Simulation summary

MoSb2S [C2/m]; DFT-r2SCAN; density 6.32 g/cm³